r2SCAN+SOC gives an In_Si center in β-ZrSi (space group Cmcm) (substituted fraction x = 1/12) a ΔE_sub of 1.68 eV.
SevenNet-0+D3(BJ) (machine-learned potential) predicts that a Cd_Nb center in NbAs (space group I41md) (substituted fraction x = 1/18) has a ΔE_sub of 2.51 eV.
BEEF-vdW gives Ge substituting for Al (site 1 of 3) in TiAl5 (space group C2/m) (1 in 30) (remark: doubtful: it includes the strain energy of another functional's geometry) a ΔE_sub of 0.23 eV.
PBEsol gives an Ag_Cu center in Cu4Tl3NaTe2O12 (space group C2/m) (substituted fraction x = 1/8) (remark: not the ground state) a ΔE_sub of 1.19 eV.